r²SCAN predicts that NH<sub>4</sub>GeBO<sub>4</sub> (Pna2<sub>1</sub>, #33) has a net moment of 0.00 μB/atom. r²SCAN predicts that NaHg<sub>2</sub>InTe<sub>4</sub> (I-4, #82) has a net moment of 0.00 μB/atom. r²SCAN predicts that Ca3LaBiTe3 (P4/mmm) has a net moment of 0.00 μB/atom. r2SCAN+rVV10 predicts that Ca3NdTbTe2Se3 (R3m) (remark: 4f moments left out) has a net moment of 0.00 μB/atom. r²SCAN gives Ba<sub>4</sub>ZrAs<sub>4</sub> (P2<sub>1</sub>/c, #14) a net moment of 0.00 μB/atom. r²SCAN gives Cs<sub>3</sub>K<sub>3</sub>Pd<sub>2</sub>PtC<sub>6</sub> (C2, #5) a net moment of 0.00 μB/atom. HSE06 predicts that SnP<sub>2</sub>O<sub>7</sub> (P2<sub>1</sub>/c, #14) has a net moment of 0.00 μB/atom. r²SCAN gives CuTiO<sub>3</sub> (P-1, #2) a net moment of 0.00 μB/atom. r²SCAN gives TlAsO2 (Pbcm) a net moment of 0.00 μB/atom. r²SCAN predicts that orthorhombic CrVO4 (Cmcm) has a net moment of 0.00 μB/atom. r2SCAN+rVV10 predicts that LiBiTe<sub>2</sub> (Fdd2, #43) has a net moment of 0.00 μB/atom. r2SCAN+rVV10 predicts that RhPS (P2<sub>1</sub>3, #198) has a net moment of 0.00 μB/atom. r²SCAN predicts that CaP4 (P21/c) has a net moment of 0.00 μB/atom. r²SCAN predicts that Sc<sub>3</sub>RuC<sub>4</sub> (C2/m, #12) has a net moment of 0.00 μB/atom. r2SCAN+rVV10 predicts that Pb3Te2Se (P-3m1) has a net moment of 0.00 μB/atom. r²SCAN gives ScVC2 (R-3m) a net moment of 0.00 μB/atom.